Computed values

Calculations on MgTi in P$\bar{6}$m2 with r2SCAN+rVV10 yield a mean density of states in a window of roughly ±0.2 eV centred on E$_{F}$ of 0.688 states/eV per atom.